First-principles data

At the HSE level, O vacancy decorated with 2 F atoms near the (001) interface of monoclinic HfO2 on amorphous SiO2 (1.5 Å from interface 1, on the monoclinic HfO2 side) (remark: one site in one model; one charge is only metastable; this method missed its lab check) shows a trap level Et(-1/-2) above EV of monoclinic HfO2 of 6.03 eV.